Simulation summary

Formula & Symmetry & System & Method & Remark & Principal ⁸⁹Y hyperfine value (smallest in size) [MHz] & Principal ⁸⁹Y hyperfine value (middle in size) [MHz] & Principal ⁸⁹Y hyperfine value (largest in size) [MHz] \\
\hline
AlN & - & titanium incorporated on the aluminum sublattice paired with yttrium incorporated on the aluminum sublattice (Ti_Al–Y_Al), charge 0, spin 1/2, about Cs symmetry, nucleus: Y with 5 N at 2.16 to 2.90 Å, part of the defect, 3.14 Å from the atom with the most spin & HSE & hardly checked against measurements for such a metal; the isotropic part lacks core polarization & 0.45 & 2.79 & 2.97 \\
rutile SnO2 & - & yttrium incorporated on the tin sublattice (Y_Sn), charge +1, spin 1, about C2v symmetry, nucleus: Y with 6 O at 2.12 to 2.40 Å, part of the defect, 2.4 Å from the atom with the most spin & HSE & the isotropic part lacks core polarization & 4.34 & 4.40 & 4.42 \\
bixbyite Y2O3 & - & scandium incorporated on the yttrium sublattice (Sc_Y), charge +1, spin 1/2, on the Y site with 6 O at a mean 2.28 Å, about C1 symmetry, nucleus: Y with 6 O at 2.16 to 2.64 Å, 2.64 Å from the atom with the most spin & HSE & the isotropic part lacks core polarization & 5.62 & 10.8 & 10.9 \\
ordered Hf0.5Zr0.5O2 & Pc & lanthanum incorporated on the hafnium sublattice paired with yttrium incorporated on the hafnium sublattice (La_Hf–Y_Hf), polar orthorhombic phase, Hf and Zr in alternate (001) planes, charge -1, spin 1/2, about C1 symmetry, nucleus: Y with 8 O at 2.15 to 2.94 Å, part of the defect, 2.22 Å from the atom with the most spin & HSE & this charge is never the stable one; the isotropic part lacks core polarization & 6.96 & 8.18 & 8.61 \\